Simulation summary

[AM05] ordered Sn0.5Ge0.5 (110) surface (space group F-43m, #216), 8.8 Å film with H-terminated surfaces: CBM depth below vacuum = 3.8 eV
[HSE06] SnPtSSe3 (space group Pm, #6), nanosheet, 1L (remark: doubtful): CBM depth below vacuum = 4.4 eV
[PBEsol] CuPt-ordered GaP0.5As0.5 (11-20) surface, 3.9 Å slab: CBM depth below vacuum = 3.8 eV
[PBE] TaNbO5 (space group Pmn21), (100) surface, 3.9 Å film: CBM depth below vacuum = 4.0 eV
[vdW-DF-C09] Bi2Te3 (space group R-3m), sheet, 2 layers: CBM depth below vacuum = 4.4 eV [measured: Bi2Te3 (R-3m): electron affinity = 5.2 eV]
[LDA] chalcopyrite copper indium diselenide (110) surface (space group I-42d, #122), 4.1 Å slab: CBM depth below vacuum = 4.3 eV [measured: CuInSe2 (I-42d): electron affinity = 4.58 eV]
[PBE+D3(BJ)] SnPtS4 (space group P2/m), sheet, 3 layers: CBM depth below vacuum = 4.9 eV
[LDA] o-hafnium oxide (010) surface (space group Pca2_1, #29), 15.2 Å slab: CBM depth below vacuum = 4.0 eV [measured: HfO2 (phase not stated): electron affinity = 2.7 eV]
[r2SCAN] Ga5N2P2As (11-20) surface (space group R3m, #160), 3.6 Å slab: CBM depth below vacuum = 3.4 eV
[LDA] Cd2HgSeTe2 (010) surface (space group Imm2, #44), 6.9 Å slab: CBM depth below vacuum = 4.2 eV
[PBE] Ga5As4Sb (space group R3m), (11-20) surface, 6.2 Å film: CBM depth below vacuum = 4.6 eV
[r2SCAN] ZnInAlO4 (11-20) surface (space group R3m, #160), 8.2 Å slab: CBM depth below vacuum = 4.0 eV
[PBEsol] α-vanadium pentoxide (010) surface, 5.8 Å slab: CBM depth below vacuum = 5.1 eV [measured: V2O5 (Pmmn): electron affinity = 6.46 eV]
[HSE06] Pd3SeS5, nanosheet (remark: doubtful): CBM depth below vacuum = 5.0 eV
[PBEsol] 2H-Si0.5Ge0.5 (10-10) surface, 3.4 Å film with H-terminated surfaces: CBM depth below vacuum = 3.1 eV
[HSE06@PBE] ordered CdSe0.5Te0.5 (11-20) surface (space group P3m1, #156), 6.8 Å slab: CBM depth below vacuum = 3.8 eV